Calculated properties

1. TiNbMn₂Ni₄Sb₄ [I4̄, no. 82]: r2SCAN crystallographic density Dx 7.71 g/cc, decomposition energy (negative if stable) 22 meV/atom, cohesive energy Ec 4.29 eV/atom, density of states at the Fermi energy 0.39 per eV per atom
2. MnCd₂In₄Pb₂ [C2/m, no. 12]: r2SCAN crystallographic density Dx 8.34 g/cc, decomposition energy (negative if stable) 85 meV/atom, cohesive energy Ec 2.23 eV/atom, density of states at the Fermi energy 0.43 per eV per atom
3. Sm₃MgAlS₇ [P6₃, no. 173]: HSE06 crystallographic density Dx 4.66 g/cc, decomposition energy (negative if stable) 4 meV/atom
4. ordered IrGe₀.₂₅Si₀.₇₅ [Pm, no. 6]: r2SCAN crystallographic density Dx 13.24 g/cc, decomposition energy (negative if stable) 19 meV/atom, cohesive energy Ec 6.40 eV/atom, density of states at the Fermi energy 0.45 per eV per atom
5. ScHfOs2 [Fm-3m]: r2SCAN crystallographic density Dx 15.02 g/cc, decomposition energy (negative if stable) 11 meV/atom, cohesive energy Ec 7.27 eV/atom, density of states at the Fermi energy 0.58 per eV per atom
6. Cu₄GeO₄ [I4₁/a, no. 88]: r2SCAN+U crystallographic density Dx 5.18 g/cc, decomposition energy (negative if stable) 99 meV/atom
7. Ni₃PH [R3̄c, no. 167]: r2SCAN crystallographic density Dx 7.61 g/cc, decomposition energy (negative if stable) 144 meV/atom, cohesive energy Ec 4.14 eV/atom, density of states at the Fermi energy 0.47 per eV per atom
8. SnGe [R-3m]: r2SCAN crystallographic density Dx 5.50 g/cc, decomposition energy (negative if stable) 26 meV/atom, density of states at the Fermi energy 0.01 per eV per atom
9. CdHfF₆ [Fm3̄m, no. 225]: r2SCAN crystallographic density Dx 4.48 g/cc, decomposition energy (negative if stable) 26 meV/atom, cohesive energy Ec 5.05 eV/atom
10. Cd2TeSe [P-4m2]: r2SCAN+rVV10 crystallographic density Dx 5.71 g/cc, decomposition energy (negative if stable) 15 meV/atom, cohesive energy Ec 2.57 eV/atom
11. La₂RuIrO₇ [Imma, no. 74]: SCAN crystallographic density Dx 7.91 g/cc
12. Nb12AlSnSb2 [Fm-3]: r2SCAN crystallographic density Dx 8.55 g/cc, cohesive energy Ec 5.86 eV/atom, density of states at the Fermi energy 1.287 per eV per atom
13. Rb₃As₄OBr₄Cl₂F₇ [P1, no. 1]: r2SCAN crystallographic density Dx 3.08 g/cc, decomposition energy (negative if stable) 42 meV/atom, cohesive energy Ec 3.27 eV/atom
14. Ca2Sc4SiS5 [P2/m]: r2SCAN crystallographic density Dx 3.13 g/cc, decomposition energy (negative if stable) 23 meV/atom, cohesive energy Ec 5.32 eV/atom, density of states at the Fermi energy 0.24 per eV per atom
15. PbHgTi₂O₆ [R3, no. 146]: r2SCAN crystallographic density Dx 8.33 g/cc, cohesive energy Ec 5.24 eV/atom
16. Ta2PtSe2 [I4/mmm]: r2SCAN+rVV10 crystallographic density Dx 12.64 g/cc, decomposition energy (negative if stable) 291 meV/atom, cohesive energy Ec 6.20 eV/atom, density of states at the Fermi energy 0.66 per eV per atom